bare (110) face of tungsten, HfCl4 adsorbed on a full inhibitor layer of hexafluoroacetylacetone (enol) (bound by Hhfac → C5HO2F6* + ½ H2; 2.0 per nm²), less one molecule per cell,, 1.48 nm² surface unit cell by transition-state theory on r²SCAN+rVV10 (remark: not checked against measurements; with estimated vibrations) => Arrhenius activation energy of molecular desorption (250 °C) 2.43 eV, log10 of the prefactor of molecular desorption in s⁻¹ (250 °C) 18.3, log10 of the rate constant of molecular desorption in s⁻¹ (150 °C) -10.6, log10 of the rate constant of molecular desorption in s⁻¹ (250 °C) -5.1, log10 of the rate constant of molecular desorption in s⁻¹ (350 °C) -1.3
non-crystalline HfO2 with 6.7 surface OH groups per square nanometer, methoxo(methyl)bis(methylcyclopentadienyl)hafnium adsorbed on a full inhibitor layer of trimethoxy(propyl)silane (bound by Si(nPr)(OMe)3 + H* → SiC5H13O2* + CH4O; 2.5 per nm²), less one molecule per cell,, 1.19 nm² surface unit cell by transition-state theory on ωB97M-V//r²SCAN+rVV10 (remark: not checked against measurements; one patch of a glass that a learned potential made; with estimated vibrations) => Arrhenius activation energy of molecular desorption (250 °C) 1.16 eV, log10 of the rate constant of molecular desorption in s⁻¹ (150 °C) 4.9, log10 of the rate constant of molecular desorption in s⁻¹ (250 °C) 7.6, log10 of the rate constant of molecular desorption in s⁻¹ (350 °C) 9.4
amorphous Al2O3 with 7.2 OH per nm², Mo(CO)6 adsorbed on a full inhibitor layer of benzenethiol (bound by PhSH + OH* → C6H5S* + H2O; 2.7 per nm²), 1.11 nm² cell by transition-state theory on ωB97M-V//r²SCAN+rVV10 (remark: not checked against measurements; one patch of a glass that a learned potential made; the slab has a lower form; with estimated vibrations) => Arrhenius activation energy of molecular desorption (250 °C) 0.80 eV, log10 of the rate constant of molecular desorption in s⁻¹ (150 °C) 6.9, log10 of the rate constant of molecular desorption in s⁻¹ (250 °C) 8.8, log10 of the rate constant of molecular desorption in s⁻¹ (350 °C) 10.0
non-crystalline SiO2 with 4.1 surface OH groups per square nanometer, Mo(CO)6 adsorbed on a full inhibitor layer of (dimethylamino)trimethylsilane (bound by SiMe3(NMe2) + H* → SiC3H9* + C2H7N; 2.8 per nm²), 1.45 nm² surface unit cell by transition-state theory on r²SCAN+rVV10 (remark: not checked against measurements; one patch of a glass that a learned potential made; the slab has a lower form; with estimated vibrations) => Arrhenius activation energy of molecular desorption (250 °C) 0.43 eV, log10 of the prefactor of molecular desorption in s⁻¹ (250 °C) 16.4, log10 of the rate constant of molecular desorption in s⁻¹ (150 °C) 11.2, log10 of the rate constant of molecular desorption in s⁻¹ (250 °C) 12.3, log10 of the rate constant of molecular desorption in s⁻¹ (350 °C) 12.9